Calculated properties

r2SCAN+rVV10 predicts that InGaSeS (P3m1, #156) has a ΔE_f of -0.64 eV atom⁻¹.

r2SCAN+U predicts that Rb3Tl3CoF8 (R-3m, #166) has a ΔE_f of -2.36 eV atom⁻¹.

r2SCAN+U+rVV10 predicts that CsRb2VCl6 (P21/m, #11) has a ΔE_f of -1.96 eV atom⁻¹.

DFT (r2SCAN) gives TiRuIrAl (F-43m, #216) a ΔE_f of -1.09 eV atom⁻¹.

r2SCAN+rVV10 gives RbK3Au2Sb2 (Pm, #6) a ΔE_f of -0.58 eV atom⁻¹.

DFT (r2SCAN) predicts that LuRhPo (F-43m, #216) has a ΔE_f of -0.95 eV atom⁻¹.

DFT (r2SCAN) predicts that Sc3Zn7Al2 (R-3m, #166) has a ΔE_f of -0.34 eV atom⁻¹.

DFT (r2SCAN) gives La2Cu4GaGe3 (P-4m2, #115) a ΔE_f of -0.57 eV atom⁻¹.

r2SCAN+U predicts that Ac3Al2VO9 (P-3m1, #164) has a ΔE_f of -3.54 eV atom⁻¹.

r2SCAN+rVV10 gives Cs3Ce2YSe6 (C2/m) a ΔE_f of -2.03 eV atom⁻¹.

DFT (r2SCAN) predicts that TaMoCo6 (Pmm2) has a ΔE_f of 0.03 eV atom⁻¹.

DFT (r2SCAN) gives HfFeAl2 (P21/m, #11) a ΔE_f of -0.34 eV atom⁻¹.

DFT (r2SCAN) predicts that Ba2Rh5Ge4 (Fmmm, #69) has a ΔE_f of -0.72 eV atom⁻¹.

DFT (r2SCAN) gives V4CrAl3 (Pmmn, #59) a ΔE_f of -0.17 eV atom⁻¹.

DFT (r2SCAN) gives Ta3NiC (Cmcm, #63) a ΔE_f of -0.48 eV atom⁻¹.

DFT (r2SCAN) predicts that TbTmO2(OH)2 (Pm, #6) has a ΔE_f of -2.91 eV atom⁻¹.

DFT (r2SCAN) predicts that Ni3Al2Si (Cmmm) has a ΔE_f of -0.53 eV atom⁻¹.

r2SCAN+U predicts that Ca3ErTi4O12 (Pm, #6) has a ΔE_f of -3.50 eV atom⁻¹.

DFT (r2SCAN) gives EuNi5As3 (Cmcm, #63) a ΔE_f of -0.58 eV atom⁻¹.

DFT (r2SCAN) predicts that SrY4Zn5 (P4/mmm, #123) has a ΔE_f of -0.34 eV atom⁻¹.

r2SCAN+rVV10 gives Pb3SbBr3 (P21/m) a ΔE_f of -0.67 eV atom⁻¹.

DFT (r2SCAN) predicts that tetragonal Tm2Ge2O7 has a ΔE_f of -2.90 eV atom⁻¹.

r2SCAN+U gives PbFePuO6 (P-31c, #163) a ΔE_f of -1.85 eV atom⁻¹.

r2SCAN+rVV10 predicts that KGe2SbBr8 (P-1, #2) has a ΔE_f of -0.79 eV atom⁻¹.

DFT (r2SCAN) gives CaY2Pd4Ga2 (C2/m, #12) a ΔE_f of -0.84 eV atom⁻¹.

r2SCAN+U predicts that NaLi2Mn(CO3)(PO4) (P-1, #2) has a ΔE_f of -2.30 eV atom⁻¹.

r2SCAN+rVV10 predicts that CsPBr3 (P-1, #2) has a ΔE_f of -0.99 eV atom⁻¹.

DFT (r2SCAN) predicts that Cu5Si2S7 (C2, #5) has a ΔE_f of -0.55 eV atom⁻¹.

DFT (r2SCAN) predicts that K2Cd2F7 (Cmmm, #65) has a ΔE_f of -2.39 eV atom⁻¹.

DFT (r2SCAN) predicts that Hf3Ti3GaSb2 (P-62m, #189) has a ΔE_f of -0.61 eV atom⁻¹.

DFT (r2SCAN) predicts that Ca2Sn3O8 (C2/m, #12) has a ΔE_f of -2.34 eV atom⁻¹.

DFT (r2SCAN) gives RbKTeO3 (P-3) a ΔE_f of -1.63 eV atom⁻¹.